Computed values

Crystal & Space group & System & Method & Result & measured \\
\hline
LuScO3 & No. 160 & under uniaxial strain of -1.5% in the [0001] direction & DFT (PBEsol) & lowest zone-centre optic mode frequency (negative when imaginary) 123.8 cm^-1 & - \\
KLiNb2O6 & R32 & - & SevenNet-l3i5 (machine-learned potential) & lowest zone-centre optic mode frequency (negative when imaginary) -213.2 cm^-1 & - \\
W2PtNi & No. 47 & - & r2SCAN meta-GGA & lowest zone-centre optic mode frequency (negative when imaginary) 86.54 cm^-1 & - \\
perovskite KMgH3 & - & +1.5% (001) biaxial strain, out-of-plane dimension fixed & r2SCAN meta-GGA & lowest zone-centre optic mode frequency (negative when imaginary) 186.4 cm^-1 & - \\
HgCdC2O6 & No. 148 & - & MACE-MPA-0 (machine-learned potential) & lowest zone-centre optic mode frequency (negative when imaginary) 67.18 cm^-1 & - \\
Y5InN6 & C2/m & - & PET-MAD-S 1.6 (machine-learned potential) & lowest zone-centre optic mode frequency (negative when imaginary) 100.8 cm^-1 & - \\
CuNbWO6 & R3 & - & SevenNet-0 (machine-learned potential) & lowest zone-centre optic mode frequency (negative when imaginary) 50.26 cm^-1 & - \\
BSbO4 & No. 152 & - & SevenNet-0 (machine-learned potential) & lowest zone-centre optic mode frequency (negative when imaginary) 49.88 cm^-1 & - \\
Li8Te3O & No. 221 & - & MACE-MPA-0 (machine-learned potential) & lowest zone-centre optic mode frequency (negative when imaginary) -149.9 cm^-1 & - \\
hexagonal diamond Si & P63/mmc & -1.2% uniaxial strain along [1-100] & DFT (PBE) & lowest zone-centre optic mode frequency (negative when imaginary) 101.2 cm^-1 & - \\
GaS & No. 187 & - & PBE+D3(BJ) & lowest zone-centre optic mode frequency (negative when imaginary) 26.21 cm^-1 & - \\
Al2AsSb & R3m & -1.5% biaxial strain in the (0001) plane & PBE+D3 & lowest zone-centre optic mode frequency (negative when imaginary) 59.06 cm^-1 & - \\
AuCu3-type ThSn3 & - & - & r2SCAN meta-GGA & lowest zone-centre optic mode frequency (negative when imaginary) 71.70 cm^-1 & - \\
MnTa2Fe & No. 123 & - & SevenNet-l3i5 (machine-learned potential) & lowest zone-centre optic mode frequency (negative when imaginary) 71.45 cm^-1 & - \\
osbornite (TiN) & - & ε_biax = -3% in the (001) plane & DFT (PBE) & lowest zone-centre optic mode frequency (negative when imaginary) 465.7 cm^-1 & - \\
BaScGeH & No. 187 & - & DFT (PBEsol) & lowest zone-centre optic mode frequency (negative when imaginary) 97.90 cm^-1 & - \\
ordered HgS0.5Te0.5 & No. 156 & ε_biax = +0.5% in the (0001) plane & DFT (PBEsol) & lowest zone-centre optic mode frequency (negative when imaginary) 16.98 cm^-1 & - \\
SnSi2Ge3 & No. 119 & ε_biax = +3% in the (001) plane & DFT-LDA & lowest zone-centre optic mode frequency (negative when imaginary) 68.22 cm^-1 & - \\
TiGeO4 & F-43m & at 4.5 GPa & DFT (PBEsol) & lowest zone-centre optic mode frequency (negative when imaginary) -130.8 cm^-1 & - \\
Y2O3 & No. 167 & +1.5% (0001) biaxial strain, out-of-plane dimension fixed & DFT (PBE) & lowest zone-centre optic mode frequency (negative when imaginary) 135.4 cm^-1; mean high-frequency relative permittivity 4.143; directionally averaged long-wavelength refractive index 2.035; Δn (ne − no) -0.062 & unstrained Y2O3 (Ia-3): electronic permittivity 3.64; unstrained Y2O3 (bixbyite, Ia-3): refractive index 1.91 (at 589 nm) \\
GeSSe & No. 156 & - & PBE+D3(BJ) & lowest zone-centre optic mode frequency (negative when imaginary) 140.1 cm^-1 & - \\
IrRhAl2 & No. 123 & ε_biax = +2% in the (001) plane & r2SCAN meta-GGA & lowest zone-centre optic mode frequency (negative when imaginary) 121.4 cm^-1 & - \\
Pb2MgS2Se & P-3m1 & +2% biaxial strain in the (0001) plane & SevenNet-l3i5 (machine-learned potential) & lowest zone-centre optic mode frequency (negative when imaginary) 38.77 cm^-1 & - \\
ordered CoGa0.5Al0.5 & No. 123 & - & DFT (PBE) & lowest zone-centre optic mode frequency (negative when imaginary) 184.0 cm^-1 & - \\
ZrPtS4 & - & sheet, +2% in-plane uniaxial strain perpendicular to the shortest lattice vector & SevenNet-0 (machine-learned potential) & lowest zone-centre optic mode frequency (negative when imaginary) 34.75 cm^-1 & - \\
CrMnSe2 & Imm2 & - & MACE-MPA-0 (machine-learned potential) & lowest zone-centre optic mode frequency (negative when imaginary) 79.32 cm^-1 & - \\
CuPt-ordered AlGaAs2 & R3m & - & PET-OMat-S (machine-learned potential) & lowest zone-centre optic mode frequency (negative when imaginary) 64.83 cm^-1 & - \\
PdCo3GeSi3 & No. 146 & - & PET-OMat-S (machine-learned potential) & lowest zone-centre optic mode frequency (negative when imaginary) 117.4 cm^-1 & - \\
CdHgPBr & No. 25 & - & DFT (PBEsol) & lowest zone-centre optic mode frequency (negative when imaginary) 50.26 cm^-1 & - \\
Cu2ScAlO4 & No. 164 & - & PBE+U & lowest zone-centre optic mode frequency (negative when imaginary) 48.21 cm^-1 & - \\
PbSiCSn & No. 156 & - & PET-MAD-S 1.6 (machine-learned potential) & lowest zone-centre optic mode frequency (negative when imaginary) 32.04 cm^-1 & - \\
Ta2NbN3 & No. 155 & ε_biax = -1.6% in the (10-10) plane & r2SCAN meta-GGA & lowest zone-centre optic mode frequency (negative when imaginary) 221.1 cm^-1 & - \\